Computed values

formula & space group & system & functional & remark & result \\
\hline
GaAlNP & #156 & - & PET-OMat-S (machine-learned potential) & - & G$_{H}$ 52.00 GPa; VRH-averaged elastic modulus E 132.7 GPa; elastic constant C$_{11}$ 164.6 GPa; elastic constant C$_{12}$ 54.71 GPa; elastic constant C$_{13}$ 55.78 GPa; elastic constant C$_{33}$ 238.7 GPa \\
Ti$_{4}$MoC$_{4}$ & #87 & - & r²SCAN+SOC & - & electronic density of states near the Fermi level (within about 0.2 eV) 0.435 states/eV per atom \\
MgCoZn$_{12}$ & #12 & - & r2SCAN & - & electronic density of states near the Fermi level (within about 0.4 eV) 0.264 states/eV per atom \\
(001)-oriented NbGa surface & #141 & 9.8 Å film & PBEsol & doubtful & work function φ 4.1 eV \\
Y$_{2}$PtAl$_{6}$Ge$_{4}$ & #166 & Si substituting for Ge (7-fold site), 1 in 16 & r²SCAN+rVV10 & doubtful: it includes the strain energy of another functional's geometry & ΔE$_{sub}$ 0.3 eV \\
Zr$_{4}$PtCu & #123 & - & r²SCAN+rVV10 & - & electronic density of states near the Fermi level (within about 0.4 eV) 0.666 states/eV per atom \\
DyNi2Si2 & I4/mmm & - & MGGAC & - & total magnetic moment per atom 1.0 Bohr magnetons per atom \\
TiNbMo6 & Amm2 & neutral Ti-on-Mo antisite (site 1 of 4), 32-atom cell & HSE06 & - & electronic density of states near the Fermi level (within about 0.4 eV) 0.615 states/eV per atom \\
AuSn5P4 & I4/mmm & (001) surface, 13.8 Å film & r2SCAN & - & work function φ 4.1 eV \\
(010)-oriented Ga$_{2}$AlAsSe$_{3}$ surface & #8 & 5.8 Å film & PET-OMAD-S (machine-learned potential) & doubtful: the cell's symmetry or starting geometry may have kept it from a lower structure & surface energy γ 0.5 J/m² \\
Ba$_{8}$Cu$_{3}$Au$_{3}$Zn$_{2}$ & #42 & - & PET-OMAD-S (machine-learned potential) & - & bulk modulus B$_{0}$ 24 GPa \\
Y$_{3}$AuAl$_{3}$Si$_{2}$ & #157 & - & r²SCAN+SOC & - & electronic density of states near the Fermi level (within about 0.4 eV) 0.423 states/eV per atom \\